Computed values

In2PSb (space group #6), neutral In vacancy defect (site 5 of 6), 24-atom supercell, elemental reference states by PET-OMAD-S (machine-learned potential) → formation energy E_f 2.45 eV
cesium uranate (Cs2UO4) (space group #139), (100) surface plane, 4.4 Å thick by HSEsol (remark: doubtful: it includes the strain energy of another functional's geometry) → surface energy γ 0.48 J m⁻²
In3Al4P4Sb3 (space group R3m), neutral Al vacancy (site 2 of 4), 42-atom cell, from the pure elements by r2SCAN → formation energy E_f 1.39 eV
magnesium hexafluorostannate (MgSnF6) (space group #148), Sb-for-Sn substitution, 1-in-4 replacement by DSH → theoretical maximum bandgap in the neighbourhood of the Fermi energy 5.764 eV, theoretical E_gap (HOMO-LUMO) 4.817 eV, total spin magnetic moment of the cell 1 μ_B
MgZnSc4Se8 (space group F-43m) by LDA → effective mass of electrons 0.23 m0
Pt-Pd-Ag compound PtPdAg14 (space group #38) by HSE03 → DOS within ~0.4 eV of E_F 0.265 states/eV per atom
hafnium tin selenide Hf2SnSe6 (space group #162) by HSE06+D3 → cell length a 6.530 Å, c lattice constant 6.401 Å, D_calc 6.670 g/cm3, avg. NN distance r_NN 2.673 Å, average interlayer spacing 6.401 Å
InAlSe2 (space group P-1), (100) surface, 9.9 Å film by HISS → electron affinity (EA) 3.51 eV
sodium barium arsenide Na4BaAs2 (space group #166), (11-20) surface plane, 12.5 Å thick by PBEsol → ionization potential 3.30 eV
magnesium cadmium mercury selenide MgCdHg2Se4 (space group #121), Zn-for-Cd substitution, 1-in-4 replacement by r²SCAN+D3(BJ) → substitutional energy -0.10 eV
Y-Au-Zn compound Y4Au3Zn (space group #123), neutral Zn vacancy defect, 32-atom supercell, elemental reference states by r²SCAN+SOC (remark: doubtful: it includes the strain energy of another functional's geometry) → formation energy E_f 1.31 eV
Ru-Rh-Al compound RuRh3Al4 (space group #47), neutral Ru-on-Rh antisite (site 1 of 2), 32 atoms per supercell by rev-vdW-DF2 → DOS within ~0.4 eV of E_F 0.246 states/eV per atom
Y8BTe4S3 (space group #166), C-for-S substitution, 1-in-6 replacement by r²SCAN+SOC → DOS within ~0.4 eV of E_F 0.321 states/eV per atom
palladium germanide Pd5Ge (space group #12), (110) surface plane, 13.3 Å thick by SOGGA → DOS within ~0.2 eV of E_F 0.718 states/eV per atom
Co-Ga-Al compound CoGa2Al6 (space group #189), (10-10) surface plane, 17.8 Å thick by HSE03 → DOS within ~0.2 eV of E_F 0.263 states/eV per atom
zinc diphosphide (ZnP2) (space group #33), (100) surface plane, 9.2 Å thick by WC (remark: doubtful: it includes the strain energy of another functional's geometry) → surface energy γ 0.64 J m⁻²